First-principles data

crystal; space group; method; avg. Fermi velocity vF [10⁵ m/s]
NaBi; P4/mmm; rev-vdW-DF2; 9.939